We ran SevenNet-0 (machine-learned potential) on Cu replacing Ag (CuAg) in tetragonal Y₂Pd₅Ag [#139] (1 in 4) and found that its substitution energy is 0.04 eV.
We ran r2SCAN+rVV10+SOC on Se replacing P (SeP) in rhombohedral Sc₂PAs [#166] (1 in 13) (remark: doubtful) and found that its substitution energy is -1.09 eV.
We ran DFT (r2SCAN) on Zn replacing Pd (ZnPd) (site 2 of 4) in tetragonal PtPd₉Bi₂ [#123] (1 in 18) and found that its substitution energy is -0.32 eV.
When Al substituting for Ga in In3GaAs4 [Amm2] (1 in 4) is calculated with DFT-PBEsol, the substitution energy is -0.27 eV.
We ran DFT-PBEsol on Ni substituting for Sn in α-SnS [Pnma] (1 in 16) (remark: doubtful: it relaxed to a cell whose proportions differ from the given one's by over 8%) and found that its substitution energy is 1.57 eV.
When Bi replacing Se (BiSe) (site 4 of 4) in trigonal InGaSe₂ [#156] (1 in 16) is calculated with rev-vdW-DF2, the substitution energy is 1.93 eV.
We ran DFT (r2SCAN) on Ba substituting for Sr in Sr2NiZn2P3 [P63/mmc] (1 in 12) and found that its substitution energy is 0.34 eV.
When Nb replacing W (NbW) (next to 3 S and 3 Te) in trigonal Ta₂W₂S₇Te [#156] (1 in 8) is calculated with PET-OMat-S (machine-learned potential) (remark: doubtful: it includes the strain energy of another functional's geometry), the substitution energy is -0.96 eV.